Computed values

[PBEsol] BaCoSe2O8 (R-3): theoretical gap between filled and empty levels = 0.402 eV